| Compound | Symmetry | Theory | Result |
|---|---|---|---|
| triclinic NiFe2SiO6 | P-1 | r2SCAN+U | ΔH_f -2.01 eV per atom |
| tetragonal Co4Ge | I4/m | DFT (r2SCAN) | highest magnetic moment on any atom 1.84 Bohr magnetons; μ_0M 1.42 T; absolute spin polarisation at the Fermi level 62 %; E(lowest non-FM order) − E(FM) 120 meV per magnetic atom |